Formula & System & Functional & Remark & Result \\
\hline
H-terminated Si₀.₇₅Ge₀.₂₅(001)-(2×1) apart from the reaction site, pseudomorphically strained to Si (−1.0%) & reaction Cl* + H* → HCl(g) (recombinative desorption) at neighbouring atoms of two dimers in one row (Si-Cl and Ge-H), 2.36 nm² supercell & rev-vdW-DF2//r2SCAN+rVV10 & not checked against measurements; one random arrangement of the alloy & E_rxn to fully separated products 2.77 eV; surface reaction energy excluding product desorption 2.57 eV; desorption energy of the volatile product 0.20 eV \\
reaction Ir(MeCp)(chd)* + O* → Ir(MeCp)* + cyclo[CH(O)CHCH2CH2CHCH]* on Ir(100) & chd: 1,3-cyclohexadiene & r2SCAN+rVV10//rev-vdW-DF2 & this method puts whole depositions too far uphill; an adsorbate's ring lies on the surface, and has nearly left its metal & reaction energy with each species adsorbed separately -0.89 eV \\
fluorinated (010)-oriented beta-phase Ga₂O₃, fluorine areal density 11.6×10¹⁴ cm⁻² & ligand transfer F* + SiBr(CH3)3 → Br* + SiF(CH3)3, which hands Br to a top Ga atom (originally bonded to 3 F and 2 O), 1.37 nm² supercell & r2SCAN+rVV10 & not checked against measurements; the ligand ends on another atom; the surface is metastable, as it has a lower form & E(separated products) − E(most strongly bound state found) 1.18 eV \\
OH-covered amorphous HfO₂ (6.7 nm⁻²) & etch step *Hf + *OH + HF(g) + NH3(g) → *Hf-F + H2O(g) + NH3(g) (HF turning OH into H2O, with NH3 as the proton's relay), 1.19 nm² supercell & rev-vdW-DF2//r2SCAN+rVV10 & not checked against measurements; one patch of a glass that a learned potential made; the product is barely a minimum & ΔE_rxn (separated reactants → adsorbed products, before desorption) -1.51 eV \\
reaction Ti(N(CH3)2)2Cl2* → Ti(CH3NCH2)(N(CH3)2)Cl2* + H* on Si/Ti-terminated Ti5Si3(0001) & - & RPBE//rev-vdW-DF2 & this method puts whole depositions too far uphill; the program warned about an electronic state & reaction energy with each species adsorbed separately -0.89 eV \\
α-cristobalite SiO2(101) with 4.9 single silanols per nm² & reaction O-SiH2I* + H2O2 → O-SiHI(OH)* + H2O (oxidant's insertion; following O-H* + SiH2I2 → O-SiH2I* + HI; the grafted Si is bonded to one O of the surface), 1.63 nm² cell & RPBE//r2SCAN+rVV10 & not checked against measurements; other bonds change too & reaction energy from separated reactants to separated products -4.34 eV; energy of the adsorbed products relative to the separated reactants, prior to desorption -4.68 eV; energy of desorption of the volatile reaction product 0.34 eV \\
Si₀.₅Ge₀.₅(100) 2×1 with a single F bonded to each dimer atom & etch step H(g) → H (on its neighbour Si), with the surface's Ge-Si parted (the first reaction of H• near the Ge-Si back bond of (*Si)2(*SiF)GeF), near the site: one Si atom starts bonded to Si at 2.35, Ge at 2.39, Ge at 2.40, Ge at 2.40 Å, 1.22 nm² cell & RPBE//r2SCAN+rVV10 & not checked against measurements; one random arrangement of the alloy & product energy with respect to the separated reactants -1.13 eV \\
dissociation of adsorbed CH₂C(O)O into adsorbed CHC(O)O and H on Pt(111) & - & RPBE//rev-vdW-DF2 & not checked against measurements & reaction energy with each species adsorbed separately -0.21 eV \\
reaction Rh(C2H4)(acac)* → Rh(acac)* + C2H4* on Rh(100) & acac: acetylacetonate & r2SCAN+rVV10//rev-vdW-DF2 & this method puts whole depositions too far uphill & reaction energy with each species adsorbed separately 0.15 eV \\
H-terminated Si(100)-(2×1) (one H per dimer atom) & etch step (*Si)2(*SiH)SnH + H(g) → (*Si)(*SiH)SnH2 + *Si• (H• breaking the Sn-Si back bond, from the Sn side; Sn in place of the reacting Si atom), cell area 1.18 nm² & HSE06-D3(BJ)//r2SCAN+rVV10 & not checked against measurements & energy of reaction (infinitely separated reactants to product) -0.74 eV \\
β-phase Si₃N₄ (0001) surface functionalized with OH at 6.0 groups/nm² and NH at 6.0 groups/nm² & etch step (*N)2(*NH)Si(OH) + HF(g) + NH3(g) → (*N)2SiF(OH)···*NH2 + NH3(g) (HF adding across the Si-N back bond (to *NH), with NH3 as the proton's relay), cell area 1.50 nm² & HSE06-D3(BJ)//r2SCAN+rVV10 with a ωB97M-V cluster correction & not checked against measurements; the surface is metastable, as it has a lower form & reaction energy from separated reactants to separated products 0.47 eV; ΔE (separated reactants → adsorbed products) -0.22 eV; E_des of the gaseous product 0.69 eV \\
reaction Zr(N(CH3)2)4* → Zr(CH3NCH2)(N(CH3)2)3* + H* on Al-terminated D023-ZrAl3(110) & - & r2SCAN+rVV10//rev-vdW-DF2 & this method puts whole depositions too far uphill & reaction energy with each species adsorbed separately -0.31 eV \\